Within DFT-LDA, BaCl4Sr [P4/mmm, No. 123] (remark: doubtful) is found to have a harmonic mean of the directional hole effective masses of 0.956 m_e.
AlAs8Ga3In4 [P-4m2, No. 115] was studied in r²SCAN0, where its calculated electronic band gap equals 1.7 eV.
Within HSE06 hybrid DFT, PdPt3Si4 [P-1, No. 2] (under uniaxial strain of -3% in the [100] direction) is found to have a density of states within about 0.4 eV of the Fermi energy of 0.197 states/eV per atom, an energy difference ΔE with respect to the unstrained lattice of 9.546 meV per atom and a uniaxial stress σ (positive in tension) of -6.857 GPa.
Within DFT-LDA, Cs2PbSe6Sn [P1, No. 1] is found to have a calculated electronic band gap of 0.3 eV.
Mg5Ag6Al [Immm] (on the lattice of Mg5Ag6In) was studied in PET-MAD-S 1.6 (machine-learned potential), where its bulk modulus K equals 60 GPa.
anatase O2Ti [I4_1/amd, No. 141] (applied [001]–[100] shear of +1.12%) was studied in BLYP, where its conduction-band effective mass equals 0.61 m_e. Measurements on unstrained O2Ti (anatase, I41/amd) find an electron mass of 1 m_e (single crystal).
Ca2F2O [P-3m1, No. 164] was studied in HSE06 hybrid DFT, where its formation energy equals -3.6 eV atom⁻¹.
Within HSE06 hybrid DFT, NiSb2Se6 [C2/m, No. 12] (remark: doubtful: it includes the strain energy of another functional's geometry) is found to have a formation energy of -0.1 eV atom⁻¹.
Within GGA-PBEsol, CoHf2In [P4/mmm, No. 123] (remark: without LO-TO splitting) is found to have a top zone-centre optical mode of 163 1/cm.
Ca4Bi2O [I4/mmm] was studied in GGA-PBEsol, where its formation energy equals -1.6 eV atom⁻¹.
Within GGA-PBEsol, InN5Sc4 [I4/m, No. 87] ((001) biaxial strain, ε = -0.75%) is found to have a conduction-band effective mass of 0.54 m_e.
FeSn8 [P-62m, No. 189] was studied in r2SCAN meta-GGA, where its cell volume per atom equals 25 Å³/atom.